DFT results

LAK on r2SCAN geometries predicts that an O atom (bonded to 2 In and 2 Ga; 3.81 Å from the defect) at interstitial H (charge +1; as a hydroxyl; nearest metals In at 2.6 Å, Ga at 2.7 Å, In at 2.7 Å, In at 2.8 Å and In at 2.8 Å) in amorphous In-Ga-Zn-O (In:Ga:Zn = 3:1:1) (remark: such values missed their lab check; a learned potential made the glass; the sign means little, as η is near 1) has a C_Q (e²qQ/h) of ¹⁷O of 2.00 MHz.

HSE06 hybrid DFT gives F(O)-F(O) in monoclinic ZrO2 (charge +1, spin 1/2, on the O site with 3 Zr at a mean 2.09 Å and the O site with 3 Zr at a mean 2.09 Å, about C1 symmetry, nucleus: Zr with 7 O at 2.07 to 2.30 Å, 3.33 Å from the atom with the most spin) (remark: not checked against measurements) a C_Q(⁹¹Zr) of -21.6 MHz and a quadrupolar asymmetry parameter η_Q of 0.21.

HSE06 ΔSCF on r2SCAN+rVV10 geometries predicts that a C atom (in C2H3O2; bonded to 2 O and C) of reacted acetic acid (split into C2H3O2 (on Ta) and H (on O)) on amorphous Ta2O5 with 4.7 OH groups/nm² (coverage 0.79 × 10¹⁴ cm⁻²) (remark: not checked against measurements; one small patch, and a learned potential made the glass; the surface is metastable, as it has a lower form; other products may be lower) has a chemical shift ΔE_b of the carbon 1s binding energy relative to carbon bonded to 2 oxygen atoms and to carbon in AcOH vapour of -1.96 eV.

DFT (PBEsol) gives randomly placed Ta atoms on Ir sites in Ir (Fm-3m) (2.9 per 100 lattice sites) a calculated density of 22.5 g/cc and a volume change relative to the perfect crystal with the same number of lattice sites (uncertainty at least 0.5 percentage points) of 0.5 %.